Simulation summary

Calculations on Sc3YAl8 (space group P3m1) with r²SCAN yield a formation energy of -0.54 eV/atom.